Simulation summary

We ran PBE on W2Ru5SnB2 (space group Cmmm) and found that its net magnetic moment μ is 0.00 μ_B/atom.